## ordered Sn0.2Ge0.8 (I-4m2), Sb_Ge center (site 2 of 5), Sb doping level: 6.25%
DFT-PBE results
lattice constant a: 4.261 Å
lattice constant c: 30.05 Å
mean distance from the doped site to its 4 nearest neighbours: 2.784 Å
change in volume per atom: 3.511 %

## Ta4BC (I422)
DFT-PBEsol results
density of states within about 0.4 eV of the Fermi level: 0.431 states/eV per atom

## ordered AlAs0.5Sb0.5 (P-4m2), (100) slab, thickness t = 6.4 Å
DFT-PBE results
mean distance to the nearest neighbour: 2.563 Å
distance between the film's outermost nuclei: 4.921 Å
shortest distance between two atoms: 2.480 Å

## ordered PbHf0.5Ti0.5O3 (P4/mmm)
DFT-PBEsol results
density: 9.469 g/cm³
mean distance to the nearest neighbour: 2.143 Å
lattice constant a: 5.658 Å
lattice constant c: 4.036 Å
mean distance from Pb to its 12 nearest neighbours: 2.838 Å

## As4Br3P3 (Cm), isolated sheet, layer count 2
HSE06@PBE results
remark: doubtful
ionization energy: 5.55 eV

## B1 CTa, (001) slab, thickness t = 9.0 Å
DFT (LDA) results
density of states within about 0.2 eV of the Fermi level: 0.304 states/eV per atom

## monoclinic O2Zr, (010) slab, thickness t = 5.2 Å
DFT-PBE results
ionization energy: 3.79 eV

## AgHf2Sb3 (P-4m2), neutral Ag_Hf center, 24 atoms per supercell
DFT-PBE results
remark: doubtful: the average over energy may be far from the value at the Fermi level itself, and can even change the other way
density of states within about 0.4 eV of the Fermi level: 0.469 states/eV per atom

## ordered Ge0.7Si0.3 (R3m), neutral V_Si center (site 3 of 3), Ge-rich limit, 30-atom supercell
DFT-PBEsol results
remark: doubtful: it includes the strain energy of another functional's geometry
formation energy: 2.75 eV

## ordered CoGe0.5Si0.5 (P2_1), (001) slab, thickness t = 13.7 Å
DFT-PBEsol results
work function: 4.55 eV

## CO3Sr (Pnma), (110) slab, thickness t = 11.2 Å
PBE0@PBE results
electron affinity: 1.49 eV

## LiO2Sc (P4_12_12), (001) slab, thickness t = 4.9 Å
hybrid DFT (HSE06) results
electron affinity: 1.42 eV